1. am-InGaZnO<sub>4</sub>, Zn atom (bonded to 4 O; 2.76 Å from the defect) at interstitial H (charge -1; as a hydroxyl; nearest metals Zn at 2.4 Å, In at 2.6 Å, In at 2.6 Å, Zn at 2.8 Å and In at 3.2 Å): LAK on r2SCAN geometries (remark: such values missed their lab check; a learned potential made the glass; it may ionize in a larger cell; metals trap two of the electrons, and in HSE06 such forms are almost never as stable as charge +1; includes a lasting rearrangement of the glass) quadrupole coupling C_Q of ⁶⁷Zn 31.4 MHz
2. a-InGaZnO (In:Ga:Zn = 1:2:1), Zn atom (bonded to 4 O; 2.79 Å from the defect) at interstitial H (charge +1; as a hydroxyl; nearest metals Ga at 2.4 Å, Ga at 2.4 Å, Zn at 2.4 Å, Ga at 2.7 Å and Zn at 2.8 Å): HSE06 on r2SCAN geometries (remark: such values missed their lab check; a learned potential made the glass) quadrupole coupling C_Q of ⁶⁷Zn -15.1 MHz
3. a-InGaZnO (In:Ga:Zn = 1:3:2), Zn atom (bonded to 4 O; to 5 O without the defect; 2.28 Å from the defect) at an O vacancy (charge 0; the missing O was bonded to 1 In, 1 Ga and 2 Zn; nearest metals Ga at 1.5 Å, Zn at 1.5 Å, Zn at 2.3 Å, In at 2.7 Å and Ga at 3.4 Å): r²SCAN (remark: such values missed their lab check; a learned potential made the glass) quadrupole coupling C_Q of ⁶⁷Zn 27.3 MHz, field-gradient asymmetry η 0.71
4. amorphous In-Ga-Zn oxide (In:Ga:Zn = 1:3:6), Zn atom (bonded to 5 O; 3.50 Å from the defect) at an O vacancy holding one H (charge -1; as H on metal; the missing O was bonded to 1 Ga and 2 Zn; nearest metals Ga at 1.5 Å, Zn at 1.7 Å, Zn at 1.8 Å, Zn at 2.7 Å and Ga at 3.3 Å): r²SCAN (remark: such values missed their lab check; a learned potential made the glass; metals trap two of the electrons, and in HSE06 such forms are almost never as stable as charge +1; the sign means little, as η is near 1) quadrupole coupling C_Q of ⁶⁷Zn 13.4 MHz, field-gradient asymmetry η 0.94
5. amorphous In-Ga-Zn oxide (In:Ga:Zn = 5:1:6), Zn atom (bonded to 4 O at 1.93 to 2.01 Å) (the lower in coupling of 2 such), defect-free, quenched sample 1: LAK on r2SCAN geometries (remark: such values missed their lab check; a learned potential made the glass) quadrupole coupling C_Q of ⁶⁷Zn -11.2 MHz
6. amorphous gallium zinc oxide with an atomic Ga:Zn ratio of 1:5, Zn atom (bonded to 4 O; 2.39 Å from the defect) at interstitial H (charge +1; as a hydroxyl; nearest metals Zn at 2.4 Å, Zn at 2.6 Å, Zn at 2.6 Å, Zn at 3.0 Å and Ga at 3.0 Å): LAK on r2SCAN geometries (remark: such values missed their lab check; a learned potential made the glass) quadrupole coupling C_Q of ⁶⁷Zn -12.0 MHz
7. amorphous In-Ga-Zn oxide (In:Ga:Zn = 2:1:2), Zn atom (bonded to 4 O at 1.94 to 2.11 Å), defect-free, quenched sample 3: r²SCAN (remark: such values missed their lab check; a learned potential made the glass) quadrupole coupling C_Q of ⁶⁷Zn -22.7 MHz, field-gradient asymmetry η 0.66
8. amorphous gallium zinc oxide with an atomic Ga:Zn ratio of 2:1, Zn atom (bonded to 5 O; to 4 O without the defect; 3.78 Å from the defect) at interstitial H (charge -1; as H on metal; nearest metals Ga at 1.7 Å, Ga at 1.8 Å, Ga at 3.2 Å, Ga at 3.3 Å and Ga at 3.6 Å): HSE06 on r2SCAN geometries (remark: such values missed their lab check; a learned potential made the glass; usually not the lowest form at this charge; includes a lasting rearrangement of the glass; the sign means little, as η is near 1) quadrupole coupling C_Q of ⁶⁷Zn -24.5 MHz
9. amorphous indium zinc oxide with an atomic In:Zn ratio of 2:1, Zn atom (neighbours O at 1.91, 1.96, 2.04 and 2.06 Å; nearest metal In at 3.02 Å; 2.45 Å from the defect) at interstitial H (charge +1; as a hydroxyl; nearest metals Zn at 2.4 Å, Zn at 2.5 Å, In at 2.6 Å, In at 2.7 Å and In at 2.9 Å): HSE06 on r2SCAN geometries (remark: such values missed their lab check; a learned potential made the glass; the sign means little, as η is near 1) quadrupole coupling C_Q of ⁶⁷Zn -16.7 MHz, field-gradient asymmetry η 0.95
10. amorphous indium zinc oxide with an atomic In:Zn ratio of 1:5, Zn atom (bonded to 4 O; 2.85 Å from the defect) at interstitial H (charge -1; as H on metal; nearest metals Zn at 1.6 Å, Zn at 1.7 Å, Zn at 2.7 Å, Zn at 2.7 Å and Zn at 2.8 Å): HSE06 on r2SCAN geometries (remark: such values missed their lab check; a learned potential made the glass; usually not the lowest form at this charge) quadrupole coupling C_Q of ⁶⁷Zn 16.1 MHz
11. a-InGaZnO (In:Ga:Zn = 4:1:1), Zn atom (bonded to 5 O; to 4 O without the defect; 2.74 Å from the defect) at interstitial H (charge -1; as a hydroxyl; nearest metals Zn at 2.3 Å, Ga at 2.5 Å, In at 2.5 Å, Zn at 2.7 Å and Ga at 2.8 Å): LAK on r2SCAN geometries (remark: such values missed their lab check; a learned potential made the glass; it may ionize in a larger cell; metals trap two of the electrons, and in HSE06 such forms are almost never as stable as charge +1) quadrupole coupling C_Q of ⁶⁷Zn -25.4 MHz
12. amorphous gallium zinc oxide with an atomic Ga:Zn ratio of 1:2, Zn atom (bonded to 4 O; 3.95 Å from the defect) at an O vacancy holding two H (charge 0; as two H on metals; the missing O was bonded to 2 Ga and 1 Zn; nearest metals Ga at 1.8 Å, Zn at 2.0 Å, Zn at 2.5 Å, Zn at 2.6 Å and Zn at 3.5 Å): HSE06 on r2SCAN geometries (remark: such values missed their lab check; a learned potential made the glass; includes a lasting rearrangement of the glass) quadrupole coupling C_Q of ⁶⁷Zn 19.7 MHz
13. a-InGaZnO (In:Ga:Zn = 2:1:1), Zn atom (bonded to 4 O; 3.65 Å from the defect) at an O vacancy holding two H (charge 0; as two H on metals; the missing O was bonded to 1 In, 1 Ga and 1 Zn; nearest metals Zn at 1.5 Å, Ga at 2.0 Å, In at 2.2 Å, Ga at 2.8 Å and Zn at 3.7 Å): LAK on r2SCAN geometries (remark: such values missed their lab check; a learned potential made the glass) quadrupole coupling C_Q of ⁶⁷Zn -37.3 MHz
14. amorphous In-Ga-Zn oxide (In:Ga:Zn = 1:4:1), Zn atom (bonded to 5 O; 3.76 Å from the defect) at an O vacancy (charge 0; the missing O was bonded to 1 In and 2 Ga; nearest metals Ga at 1.6 Å, Ga at 1.7 Å, In at 2.0 Å, Ga at 3.0 Å and Ga at 3.3 Å): HSE06 on r2SCAN geometries (remark: such values missed their lab check; a learned potential made the glass; the sign means little, as η is near 1) quadrupole coupling C_Q of ⁶⁷Zn -27.2 MHz
15. amorphous indium zinc oxide with an atomic In:Zn ratio of 1:1, Zn atom (bonded to 5 O at 1.93 to 2.41 Å), non-defective cell, melt-quench realization 1: LAK on r2SCAN geometries (remark: such values missed their lab check; a learned potential made the glass) quadrupole coupling C_Q of ⁶⁷Zn 22.2 MHz
16. a-InGaZnO (In:Ga:Zn = 5:1:3), Zn atom (bonded to 4 O at 1.92 to 2.18 Å), non-defective cell, melt-quench realization 2: HSE06 on r2SCAN geometries (remark: such values missed their lab check; a learned potential made the glass) quadrupole coupling C_Q of ⁶⁷Zn 33.7 MHz
17. a-InGaZnO (In:Ga:Zn = 2:1:3), Zn atom (neighbours O at 2.00, 2.01 and 2.08 Å; H at 1.58 Å; nearest metal Zn at 3.08 Å; 1.58 Å from the defect) at interstitial H (charge -1; as H on metal; nearest metals Zn at 1.6 Å, Zn at 1.9 Å, Zn at 2.8 Å, Zn at 3.0 Å and In at 3.1 Å): LAK on r2SCAN geometries (remark: such values missed their lab check; a learned potential made the glass; the structure isn't a minimum in HSE06; usually not the lowest form at this charge; the sign means little, as η is near 1) quadrupole coupling C_Q of ⁶⁷Zn 16.5 MHz, field-gradient asymmetry η 0.94
18. amorphous In-Ga-Zn oxide (In:Ga:Zn = 1:1:2), Zn atom (bonded to 4 O; 3.72 Å from the defect) at interstitial H (charge +1; as a hydroxyl; nearest metals Zn at 2.6 Å, In at 2.6 Å, In at 2.8 Å, Zn at 2.8 Å and Ga at 3.0 Å): LAK on r2SCAN geometries (remark: such values missed their lab check; a learned potential made the glass) quadrupole coupling C_Q of ⁶⁷Zn 29.1 MHz
19. a-InGaZnO (In:Ga:Zn = 2:2:1), Zn atom (bonded to 4 O at 1.93 to 2.14 Å), non-defective cell, melt-quench realization 3: LAK on r2SCAN geometries (remark: such values missed their lab check; a learned potential made the glass) quadrupole coupling C_Q of ⁶⁷Zn 21.1 MHz
20. a-InGaZnO (In:Ga:Zn = 1:1:4), Zn atom (bonded to 3 O; to 4 O without the defect; 2.36 Å from the defect) at an O vacancy holding one H (charge -1; as H on metal; the missing O was bonded to 1 Ga and 3 Zn; nearest metals Ga at 1.7 Å, Zn at 2.0 Å, Zn at 2.5 Å, Zn at 2.6 Å and Zn at 3.3 Å): HSE06 on r2SCAN geometries (remark: such values missed their lab check; a learned potential made the glass; it may ionize in a larger cell; metals trap two of the electrons, and in HSE06 such forms are almost never as stable as charge +1; includes a lasting rearrangement of the glass) quadrupole coupling C_Q of ⁶⁷Zn 38.6 MHz
21. amorphous indium zinc oxide with an atomic In:Zn ratio of 1:3, Zn atom (bonded to 4 O and 1 H; to 4 O without the defect; 1.74 Å from the defect) at interstitial H (charge -1; as H on metal; nearest metals Zn at 1.7 Å, Zn at 1.7 Å, Zn at 2.9 Å, In at 2.9 Å and Zn at 3.1 Å): LAK on r2SCAN geometries (remark: such values missed their lab check; a learned potential made the glass; usually not the lowest form at this charge) quadrupole coupling C_Q of ⁶⁷Zn 24.9 MHz
22. amorphous In-Ga-Zn oxide (In:Ga:Zn = 3:1:1), Zn atom (bonded to 4 O at 1.91 to 2.07 Å), defect-free, quenched sample 1: r²SCAN (remark: such values missed their lab check; a learned potential made the glass; the sign means little, as η is near 1) quadrupole coupling C_Q of ⁶⁷Zn 24.8 MHz, field-gradient asymmetry η 0.98